amorphous InGaZnO4 (cooled at 3 K/ps), O atom (bonded to 3 Ga; 2.94 Å from the defect) at an O vacancy (charge +2; the missing O was bonded to 3 Ga; nearest metals Ga at 1.6 Å, Ga at 2.1 Å, Ga at 2.7 Å, Ga at 2.7 Å and In at 3.2 Å) by DFT (r2SCAN) (remark: not checked against measurements; a learned potential made the glass; includes a lasting rearrangement of the glass; without the cell's charged background, about 0.2 eV higher per unit of positive charge; with the core hole its sign may differ) -> initial-state oxygen 1s core-electron binding energy minus its mean value in the film without defects 0.25 eV, O 1s binding energy shift without final-state effects, relative to the same atom in the absence of the defect 0.04 eV
In-Ga-Zn oxide (amorphous, 3:2:1 metal atomic ratio), O atom (bonded to 3 In and 1 Ga; 2.99 Å from the defect) (the higher in shift of 2 such) at an O vacancy (charge 0; the missing O was bonded to 3 In and 1 Ga; nearest metals In at 1.9 Å, In at 2.1 Å, In at 2.4 Å, Ga at 2.4 Å and Ga at 3.7 Å) by DFT (r2SCAN) (remark: not checked against measurements; a learned potential made the glass; it may ionize in a larger cell; with the core hole its sign may differ) -> initial-state oxygen 1s core-electron binding energy minus its mean value in the film without defects -0.03 eV, O 1s binding energy shift without final-state effects, relative to the same atom in the absence of the defect -0.08 eV
amorphous In-Ga oxide (In:Ga = 2:1), O atom (bonded to 2 In and 1 Ga; 2.70 Å from the defect) at an O vacancy holding two H (charge 0; as two H on metals; the missing O was bonded to 2 In and 2 Ga; nearest metals Ga at 2.0 Å, Ga at 2.0 Å, In at 2.6 Å, In at 2.6 Å and Ga at 3.5 Å) by DFT (r2SCAN) (remark: not checked against measurements; a learned potential made the glass; with the core hole its sign may differ) -> initial-state oxygen 1s core-electron binding energy minus its mean value in the film without defects 0.23 eV, O 1s binding energy shift without final-state effects, relative to the same atom in the absence of the defect -0.20 eV
In-Ga-Zn oxide (amorphous, 3:1:1 metal atomic ratio), O atom (bonded to 2 In and 1 Zn; 3.83 Å from the defect) at interstitial H (charge -1; as a hydroxyl; nearest metals Zn at 2.4 Å, In at 2.6 Å, Ga at 2.6 Å, In at 2.7 Å and In at 2.9 Å) by DFT (r2SCAN) (remark: not checked against measurements; a learned potential made the glass; metals trap two of the electrons, and in HSE06 such forms are almost never as stable as charge +1; includes a lasting rearrangement of the glass; without the cell's charged background, about 0.2 eV higher per unit of positive charge; with the core hole its sign may differ) -> initial-state oxygen 1s core-electron binding energy minus its mean value in the film without defects -0.46 eV, O 1s binding energy shift without final-state effects, relative to the same atom in the absence of the defect -0.78 eV
amorphous indium-gallium oxide (1:1 In:Ga), O atom (bonded to 3 In; 3.28 Å from the defect) at an O vacancy (charge 0; the missing O was bonded to 3 In and 1 Ga; nearest metals Ga at 1.6 Å, In at 2.1 Å, In at 2.3 Å, In at 2.6 Å and In at 3.2 Å) by DFT (r2SCAN) (remark: not checked against measurements; a learned potential made the glass; with the core hole its sign may differ) -> initial-state oxygen 1s core-electron binding energy minus its mean value in the film without defects -0.31 eV, O 1s binding energy shift without final-state effects, relative to the same atom in the absence of the defect 0.14 eV
amorphous indium-zinc oxide (1:1 In:Zn), O atom (bonded to 3 In; to 3 In and 1 Zn without the defect; 2.62 Å from the defect) at an O vacancy holding one H (charge +1; as H on metal; the missing O was bonded to 1 In and 2 Zn; nearest metals Zn at 1.8 Å, Zn at 1.9 Å, In at 2.4 Å, In at 3.4 Å and Zn at 3.5 Å) by DFT (r2SCAN) (remark: not checked against measurements; a learned potential made the glass; without the cell's charged background, about 0.2 eV higher per unit of positive charge; with the core hole its sign may differ) -> initial-state oxygen 1s core-electron binding energy minus its mean value in the film without defects -0.02 eV, O 1s binding energy shift without final-state effects, relative to the same atom in the absence of the defect -0.08 eV
In-Ga-Zn oxide (amorphous, 1:4:1 metal atomic ratio), O atom (bonded to 2 Ga and 1 Zn; to 1 In, 2 Ga and 1 Zn without the defect; 3.89 Å from the defect) at an O vacancy holding one H (charge -1; as H on metal; the missing O was bonded to 1 In, 1 Ga and 2 Zn; nearest metals Zn at 1.9 Å, Zn at 2.0 Å, Ga at 2.2 Å, In at 2.2 Å and Ga at 3.4 Å) by DFT (r2SCAN) (remark: not checked against measurements; a learned potential made the glass; metals trap two of the electrons, and in HSE06 such forms are almost never as stable as charge +1; includes a lasting rearrangement of the glass; without the cell's charged background, about 0.2 eV higher per unit of positive charge; with the core hole its sign may differ) -> initial-state oxygen 1s core-electron binding energy minus its mean value in the film without defects 0.05 eV, O 1s binding energy shift without final-state effects, relative to the same atom in the absence of the defect 0.12 eV
amorphous indium-zinc oxide (1:2 In:Zn), O atom (bonded to 2 In and 2 Zn; 3.95 Å from the defect) at interstitial H (charge -1; as H on metal; nearest metals Zn at 1.8 Å, In at 1.9 Å, In at 2.3 Å, Zn at 2.8 Å and Zn at 3.2 Å) by DFT (r2SCAN) (remark: not checked against measurements; a learned potential made the glass; usually not the lowest form at this charge; includes a lasting rearrangement of the glass; without the cell's charged background, about 0.2 eV higher per unit of positive charge; with the core hole its sign may differ) -> initial-state oxygen 1s core-electron binding energy minus its mean value in the film without defects 0.26 eV, O 1s binding energy shift without final-state effects, relative to the same atom in the absence of the defect -0.01 eV